Computed values

1. gallium aluminum arsenide (Ga7AlAs8) [F-43m], Ca substitutional on Al, chemically ordered alloy: r²SCAN nearest-neighbor Ca-As distance (charge state 0) 2.73 Å, Ca dopant offset from the lattice site at q = 0 0.60 Å